Formula; Symmetry; System; Theory; Remark; Result
Ge(110) with a monolayer of F (one on each outermost Ge atom); -; "etch step (*Ge)GeF3 + HF(g) → *GeH + GeF4(g) (HF breaking the last Ge-Ge back bond; once the site has reacted with 2 F2), A_cell = 1.36 nm²"; transition-state theory on rev-vdW-DF2//r2SCAN+rVV10; r2SCAN+rVV10 missed its lab check on barriers; "log10 of the rate of crossing the barrier in s⁻¹ (from the gas at 1 Torr, per free site, 25 °C) -26.1; log10 of the rate of crossing the barrier in s⁻¹ (from the gas at 1 Torr, per free site, 250 °C) -13.7; log10 of the rate of crossing the barrier in s⁻¹ (from the gas at 1 Torr, per free site, 600 °C) -7.0; log10 of the rate constant of crossing the barrier in s⁻¹ (from the adsorbed state, 25 °C) -19.6; log10 of the rate constant of crossing the barrier in s⁻¹ (from the adsorbed state, 250 °C) -6.2"
Dy2O3; Ia-3; Be on Dy's site, on the 8a site with 6 O neighbours at a mean 2.28 Å; r²SCAN; this charge state isn't settled; "Bader charge of the Be atom (defect charge +3) 1.76 e; Bader charge of the Be atom (defect charge +2) 1.76 e; Bader charge of the Be atom (defect charge -1) 1.75 e"
amorphous InGaZnO4 with a surface OH density of 6.9 nm⁻²; -; "band of the Ga-O stretch of OH bonded to Ga (the lower in wavenumber of 2 such; one mode per cell) at the reacting site before the step O-H* + SiMe3(NMe2) → O-SiMe3* + HNMe2, 1.2 nm² per periodic cell"; rev-vdW-DF2; one small patch, and a learned potential made the glass; mean length of the stretching bonds 1.840 Å
TiSi2O6 in non-crystalline form; -; reaction Si-O + NH3 → Si-NH2 + H-O of one molecule with one Si-O bond, one reaction site chosen for a low transition state: 1.64 Å bond, attacked Si 4-fold coordinated by O, leaving O linked to 1 Si and 1 Ti at 140° from the bond; r2SCAN on r2SCAN+rVV10 geometries; "the same calculation in r2SCAN+rVV10 missed its lab check on reaction energies; a learned potential made the glass; the search is unsure in glasses with a metal"; reaction energy (from the free gas and the empty glass, negative if favourable) -0.47 eV
Al2O3 film on the As-terminated In0.5Ga0.5As(001) substrate; -; "added As atom (bonded to 3 As at 2.46 to 2.48 Å; 8.1 Å into the In0.5Ga0.5As from the interface) at As on Ga's site with added H (charge +1; 8.8 Å into the In0.5Ga0.5As from the interface) in a stack"; HSE; "one small model of the interface; the alloy is an ordered stand-in"; intrinsic-atomic-orbital (IAO) charge of As (ground state) 0.14 e
Hf2Si2O5N2 in non-crystalline form; -; reaction Si-N + H2 → Si-H + H-N of one molecule with one Si-N bond, averaged over 3 representative bonds; rev-vdW-DF2 on r2SCAN+rVV10 geometries; "the same calculation in r2SCAN+rVV10 missed its lab check on reaction energies; a learned potential made the glass; the search is unsure in glasses with a metal; many such bonds gave no path; at some sites the attacked bond doesn't fully break"; reaction energy (from the free gas and the empty glass, negative if favourable) 1.24 eV
bare monoclinic HfO2(001); -; "C atom (in C6H16NSi; bonded to 3 H and C; one of 4 alike) of reacted SiH3(NiPr2) (split into C6H16NSi (on Hf and O) and H (on Hf)), coverage 0.95 per nm²"; r2SCAN ΔSCF on r2SCAN+rVV10 geometries; "its lab check passed, but had no case like this; the surface is metastable, as it has a lower form; other products may be lower"; core-level C 1s binding energy (from the vacuum level of the adsorbate-free surface, calibrated to one measured line) 290.27 eV
amorphous In-Ga-Zn-O (In:Ga:Zn = 5:1:6); -; O atom (bonded to 2 In and 1 Zn at 1.82 to 2.10 Å), quenched sample no. 5, free of defects; LAK on r2SCAN geometries; "such values missed their lab check; a learned potential made the glass"; quadrupole coupling C_Q of ¹⁷O 3.68 MHz
antiparallel bilayer of CdI2-type ZnCl2 on GaS in AbbA CbA stacking; -; stacking sequence read from the bottom up, capital letters denote anions, lattice-matched by strain; r2SCAN+rVV10; not checked against measurements; "energy relative to AbbA BaC stacking 1.84 meV per unit cell; interlayer spacing between the facing atomic planes 3.160 Å; electrostatic potential step (vacuum above minus below) 83.5 mV; interlayer shear mode of rigid layers 16.3 cm-1; interlayer breathing mode of rigid layers 32.2 cm-1; electron transfer from the lower layer to the upper -2.11 ×10¹² cm⁻²"
Cu; Fm-3m, no. 225; ordered alloy with Se on 1 of 16 Cu sites, neutral Cu15Se cell of space group Im-3m, uniaxial tension along [110], other stress components relaxed; r²SCAN; -; "strain energy (at 1% tensile strain) 0.5 meV/atom; strain energy (at 2.5% tensile strain) 2.5 meV/atom; strain energy (at 5% tensile strain) 8.3 meV/atom; strain energy (at 6.2% tensile strain) 11.8 meV/atom; strain energy (at 7.5% tensile strain) 15.5 meV/atom; strain energy (at 8.2% tensile strain) 17.5 meV/atom"
wurtzite GaN; -; S_{N}–V_{N} pair, charge +1, spin 1/2, about C1 symmetry, nucleus: Ga with 4 N at 1.94 to 1.95 Å, 3.16 Å from the atom with the most spin; r2SCAN on HSE06 geometries; -; "quadrupole coupling eQVzz/h of ⁶⁹Ga 5.06 MHz; net spin on the atom (in its Voronoi cell) 0.010 electrons"
O vacancy with 2 F atoms added near the interface between Si4O5N2 and Si(001); -; in the amorphous Si4O5N2, 0.6 Å away from interface 1; r²SCAN; "one site in one model; its depth differs with its charge; not checked against measurements"; "binding energy (positive if bound) relative to 2 free F atoms (charge 0 before and after) 11.63 eV; binding energy (positive if bound) relative to 2 free F atoms (Fermi level at the VBM of Si) 11.63 eV; binding energy (positive if bound) relative to 2 free F atoms (Fermi level at mid-gap of Si) 11.63 eV; binding energy (positive if bound) relative to 2 free F atoms (Fermi level at the CBM of Si) 11.63 eV"
amorphous In-Ga mixed oxide with a molar In-to-Ga ratio of 1:5; -; "Ga atom (neighbours O at 1.84, 1.89, 1.91 and 2.02 Å; nearest metal Ga at 3.15 Å; 5.85 Å from the defect) at an O vacancy holding one H (charge 0; as H on metal; the missing O was bonded to 1 In and 2 Ga; nearest metals Ga at 1.9 Å, In at 2.2 Å, Ga at 2.3 Å, Ga at 3.1 Å and Ga at 3.5 Å)"; r²SCAN; "a learned potential made the glass; this form is never the stable one in HSE06"; "net s spin on the atom (in its PAW sphere) 0.006 electrons; net p spin on the atom (in its PAW sphere) 0.005 electrons; net d spin on the atom (in its PAW sphere) 0.001 electrons"
diamond (C); -; Be_{C}–N_{C} pair, charge 0, spin 1/2, about Cs symmetry, nucleus: C with 4 C at 1.53 to 1.55 Å, 2.41 Å from the atom with the most spin; PBEsol on HSE06 geometries; -; "isotropic ¹³C hyperfine coupling a 13.0 MHz; axial ¹³C hyperfine coupling b (A∥ = a + 2b) 4.13 MHz; net spin on the atom (in its Voronoi cell) 0.029 electrons"
a free-standing (110) film of 8 cation layers cut from monoclinic (P21/c) Hf0.5Zr0.5O2; -; Hf and Zr in alternate planes, with 1 × (O added as a peroxide) on each face per 38 Å² cell; r2SCAN+rVV10; "not checked against measurements; rough"; energy of a triplet state above the singlet 3.4 eV
H interstitial in amorphous In-Si-O (In:Si = 5:1); -; 155-atom model no. 1; r²SCAN; "a learned potential made the glass; the activation energy is too high, to judge by measurements on In-Ga-Zn oxides"; long-range migration barrier from the deepest site (charge +1) 1.21 eV
H-terminated Si(001)-(2×1) under −3.0% biaxial strain; -; neutral S atom on Si's site, A_cell = 2.22 nm²; r2SCAN+rVV10; "a carrier lies partly on the slab's underside; includes a rearrangement of the surface"; "mean length of the S atom's bonds to the host (in the top atomic layer) 2.29 Å; mean length of the S atom's bonds to the host (in the second atomic layer) 2.25 Å; mean length of the S atom's bonds to the host (in the third atomic layer (under a dimer row)) 2.25 Å"
α-quartz SiO2(10-10) with 7.6 vicinal silanols per nm², after adsorbing 3.1 HCl per nm²; -; 1.31 nm² slab cell; r2SCAN+rVV10; -; "mean Bader charge (added H bonded to 1 Cl) 0.43 e; mean H-Cl bond length (added H bonded to 1 Cl) 1.336 Å"
otherwise H-terminated Si(110); -; band of the scissor of SiH2 bonded to C and Ge (one mode per cell) at the reacting site after the step SiH3CH3(g) → SiH2CH3* + H* (at two bonded surface atoms (bare Ge and bare Ge)), 1.3 nm² per periodic cell; GGA-PBEsol; "not checked against measurements; the product may have lower forms"; infrared intensity (per cell, field normal to the surface) 1.4 km/mol
CH3O adsorbed on Ir(211) precovered with 1.6 (EtCp) per nm²; -; 1.82 nm² cell; optB88-vdW//rev-vdW-DF2; the same calculation in rev-vdW-DF2 missed its lab check on clean surfaces; formation energy (against CH4(g), H2O(g) and H2(g)) 0.25 eV
amorphous In-Ga-Zn-O (In:Ga:Zn = 1:4:1); -; "O atom (bonded to 2 In and 1 Ga; 3.80 Å from the defect) at interstitial H (charge +1; as a hydroxyl; nearest metals Ga at 2.3 Å, Ga at 2.4 Å, Zn at 2.5 Å, Zn at 2.6 Å and Ga at 3.1 Å)"; LAK on r2SCAN geometries; "such values missed their lab check; a learned potential made the glass"; quadrupole coupling C_Q of ¹⁷O 5.12 MHz
β-Si3N4; -; Al_{Si}–V_{N} pair, at the N site with 3 Si neighbors (average distance 1.73 Å), spin moment 0 μB in the +2 charge state and 1 μB in the +1 charge state; DD-r2SCAN + one-dimensional multiphonon theory with HSE06 coupling; "one charge is never the lowest (negative U); such values missed their lab check badly, and real capture can be far faster"; direct multiphonon capture cross-section at 300 K (hole capture at charge +1) 5.9e-21 cm²
hydroxylated anatase TiO2(001), with 4.7 terminal OH per nm²; -; "C atom (in C11H18OTi; bonded to 3 H and C; one of 5 alike) of the adsorbed product of the step O-H* + O-Ti(C5Me5)(OMe)2* → (O)2Ti(C5Me5)(OMe)* + MeOH (earlier: Ti(C5Me5)(OMe)3 binds at O-H and loses OMe as MeOH), coverage 0.78 per nm²"; HSE06 ΔSCF on r2SCAN+rVV10 geometries; "not checked against measurements; the real surface's full reconstruction is left out; the product may have lower forms"; core-level C 1s binding-energy shift (relative to C bonded to 3 H and C in gaseous Ti(C5Me5)(OMe)3) 0.02 eV
free-standing (101) slab of tetragonal (P42/nmc) Hf0.5Zr0.5O2 with 6 cation layers; -; indexed on a 3.6 × 3.6 × 5.2 Å cell, Hf and Zr in alternate planes, 1×2 cell, bare, doped with 2 Y for Hf and 1 O vacancy per 90 Å² cell, dopants in the second cation layer at the face with the lower vacuum level before doping; r2SCAN+rVV10; not checked against measurements; "mean effective coordination number of Y 7.7; mean bond length of Y 2.332 Å; mean Bader charge of Y 2.26 e; shortest distance from Y to Y 7.16 Å; shortest distance from Y to O vacancy 3.99 Å; mean change in the bond vectors far from the dopants 0.03 Å"
Ti3SiC2; P63/mmc; Pt on Ti's site, the lowest of the inequivalent sites; RPBE on r2SCAN geometries; not checked against measurements; solution energy (against bulk Pt and bulk Ti) 2.62 eV
antipolar Pbca phase of Hf0.5Zr0.5O2 with Al and W substituted on 12.5% and 6.25% of the cation sites, respectively; -; relaxed lattice parameters and positions (zero stress), one Hf13Zr13Al4W2O64 SQS, no configurational averaging; HSE06 on r2SCAN+rVV10 geometries; not checked against measurements; "highest filled level relative to the polar Pca21 phase's (aligned at the anions) 0.09 eV; lowest empty level relative to the polar Pca21 phase's (aligned at the anions) 0.01 eV"
zinc-blende SiC; -; C_{Si}–H_{i} pair, 3C polytype, charge 0, spin 1/2, about C3v symmetry, nucleus: Si with 4 C at 1.87 to 1.95 Å, 3.06 Å from the atom with the most spin, mean of 6 alike; HSE; the isotropic part lacks core polarization; "isotropic ²⁹Si hyperfine coupling a -11.4 MHz; axial ²⁹Si hyperfine coupling b (A∥ = a + 2b) -1.90 MHz"
a (110) superlattice of perovskite BaTiO3 and BaZrO3; -; 1 and 1 cation planes in turn, stress-free, space group P4mm, pseudocubic axes a ≤ b, single domain at 0 K and fixed strain; r2SCAN+rVV10 with PBEsol's Born charges and ε∞; "this method missed its lab check; the cell is polar, so this may be a frozen ferroelectric's response"; "permittivity between fields of ±1 MV/cm (normal to the layers) 60.0; polarization induced by 1 MV/cm (normal to the layers) 5.22 μC/cm²; energy density stored at 1 MV/cm (normal to the layers) 2.60 J/cm³"
clean Ru(10-10) surface after uptake of 1.1 I atoms/nm²; -; 0.92 nm² slab cell; r2SCAN+rVV10; r2SCAN+rVV10's magnetism here may be an artefact; "mean Bader charge (added I bonded to 2 Ru) -0.24 e; mean I-Ru bond length (added I bonded to 2 Ru) 2.675 Å"
BN; F-43m, no. 216; recoiling B atom, 4-fold coordinated by N, 184 atoms in the cell, 0 K, knock-on direction ≈3° from [-1-1-1] and 68° from an outward bond vector, N atom 4.7 Å ahead and 0.2 Å off that line, one run with recoil energy 61.6 eV; HSE06 on r2SCAN geometries; not checked against measurements; energy stored in the relaxed damage 14.43 eV
AbA–BcB stacking of bilayer MoSSe with its Se-Mo-S sheets in Se-to-Se contact; -; compressed along the stacking direction at 8 GPa, stacking written bottom first, anions in caps; DFT-LDA; not checked against measurements; "valence band maximum relative to the vacuum above -5.664 eV; conduction band minimum relative to the vacuum above -4.840 eV"
the reaction Ti(C6H6)2(g) + SiH3N(CH3)2(g) → TiSi(s) + 2 C6H6(g) + CH3NCH2(g) + 2 H2(g); -; -; ωB97M(2) with measured sublimation enthalpies and rev-vdW-DF2's formation energy of the solid; the same calculation in ωB97M-V missed its lab check; reaction enthalpy at 298 K -0.34 eV